TaHf$_{2}$YO$_{8}$ (space group I$\bar{4}$m2, tetragonal) by HSE06+BSE => binding energy of the first direct exciton 0.521 eV, energy of the lowest optically active exciton 4.208 eV, 589 nm refractive index with excitonic contributions included 2.230